We ran r2SCAN+rVV10 on antipolar orthorhombic (Pbca) Hf0.5Zr0.5O2 with Lu on 6.25% of the cation sites and compensating vacancies on 1.56% of the O sites (clamped to the polar phase's (111) plane at +2% biaxial strain, in its own lowest orientation, one quasi-random Hf15Zr15Lu2O63 cell) (remark: not checked against measurements) and found that its relative energy (polar Pca2_1 film = 0) is -8.7 meV per formula unit.

We ran DFT (PBEsol) on Al/Ta co-doped tetragonal ZrO₂ (P42/nmc) with 6.25% Al and 6.25% Ta on the cation sites (epitaxial constraint: polar phase (001), biaxial strain 0%, orientation of lowest energy for this phase, 1 SQS, Zr₂₈Al₂Ta₂O₆₄) (remark: the same calculation in r2SCAN+rVV10 missed its lab check) and found that its relative energy (polar Pca2_1 film = 0) is 8.8 meV per formula unit.